bare W(110) versus amorphous Si3N4 with 4.3 NH2 and 4.3 NH per nm², initial uptake of dicarbonyl(methylcyclopentadienyl)(nitrosyl)molybdenum after the inhibitor (dimethylamino)trimethylsilane (100 Pa; a full layer wherever it stays), precursor at 10 Pa by transition-state theory on optB88-vdW//r²SCAN+rVV10 (no better than guessing on published processes) (remark: r2SCAN+rVV10 missed its lab check on sticking probabilities; first steps on ideal surfaces, not a film's selectivity; one patch of a glass that a learned potential made; the slab has a lower form; this approach missed its lab check on selectivity; uptake on W(110) is rough) → lg of the substrate-to-substrate uptake rate ratio, W(110) divided by Si<sub>3</sub>N<sub>4</sub>, T = 150 °C 2.6, lg of the substrate-to-substrate uptake rate ratio, W(110) divided by Si<sub>3</sub>N<sub>4</sub>, T = 250 °C 2.0, lg of the substrate-to-substrate uptake rate ratio, W(110) divided by Si<sub>3</sub>N<sub>4</sub>, T = 350 °C 1.7